Ge on Si's site near the interface of HfO2/SiO2 on Si(001), 2.5 Å into the amorphous SiO2 from interface 2, the first interface of SiO2 with HfO2, at a site bonded to 4 O by HSE06 hybrid DFT (remark: one site in one model) -> net spin magnetic moment in charge state 0 0.00 μ_B, shortest interatomic distance from the Ge atom to a bonded neighbour, O, charge state 0 1.714 Å, atomic charge of Ge in the intrinsic atomic orbital basis, charge state 0 1.71 e
Hf-site Zn near the a-HfO<sub>2</sub>/a-InGa<sub>3</sub>Zn<sub>2</sub>O<sub>8</sub> interface, 0.1 Å into the amorphous InGa3Zn2O8 from interface 1, at a site bonded to 6 O by HSE06 hybrid DFT (remark: one site in one model) -> net spin magnetic moment in charge state -1 1 μ_B, shortest interatomic distance from the Zn atom to a bonded neighbour, O, charge state -1 1.972 Å, atomic charge of Zn in the intrinsic atomic orbital basis, charge state -1 1.51 e, Hirshfeld spin moment of the O atom carrying the most spin, charge state -1 0.79 μ_B
interstitial F near the interface of amorphous Al2O3 on amorphous InGaZn4O7, 0.1 Å into the amorphous Al2O3 from interface 1, bonded to 1 Al + 1 Zn at charge +1, bonded to 2 Al at charge -1 by HSE06 hybrid DFT (remark: one site in one model; the defect moves or rebonds away from this site) -> net spin magnetic moment in charge state 0 1 μ_B, shortest interatomic distance from the F atom to a bonded neighbour, Al, charge state 0 1.894 Å, atomic charge of F in the intrinsic atomic orbital basis, charge state 0 -0.56 e, Hirshfeld spin moment of the O atom carrying the most spin, charge state 0 0.69 μ_B
F on N's site with added H near the interface of SiO2 on the polar faces of GaN, 3.2 Å into the GaN from interface 1, the Ga face, (0001), of GaN against SiO2 by HSE06 hybrid DFT (remark: one site in one model; its depth differs with its charge) -> net spin magnetic moment in charge state +2 1 μ_B, Hirshfeld spin moment of the Ga atom carrying the most spin, charge state +2 0.32 μ_B